First-principles data

* CaAs4 [P4_12_12]: r2SCAN r2SCAN gap without the coupling 1.26 eV
* Sr8CaP6 [R-3]: r2SCAN r2SCAN gap without the coupling 0.92 eV
* Rb6AuBr5 [C2/m]: r2SCAN r2SCAN gap without the coupling 4.27 eV
* Ba3ZnB5O10(PO4) [Pmn21]: r2SCAN r2SCAN gap without the coupling 5.57 eV